{"compound": "monoclinic hafnium dioxide", "system": "(W(Hf) + Sr(Hf)) complex, charge -2, spin 1, about C1 symmetry, nucleus: Hf with 7 O at 2.04 to 2.24 Å, 3.53 Å from the atom with the most spin", "method": "DD-PBE0 on HSE06 geometries", "remark": "hardly checked against measurements for such a metal; the isotropic part lacks core polarization", "¹⁷⁷Hf Fermi contact hyperfine interaction [MHz]": 4.39, "¹⁷⁷Hf dipolar HFC A_dip (A∥ = A_iso + 2A_dip) [MHz]": 0.21}